DFT results

YCuAs2 (P4/nmm, No. 129) by DFT-PBE -> DOS near EF (about ±0.2 eV) 0.257 states/eV per atom
L21 Ni2CuSn by DFT (LDA) -> DOS near EF (about ±0.2 eV) 0.524 states/eV per atom, average Fermi velocity 6.420 10⁵ m/s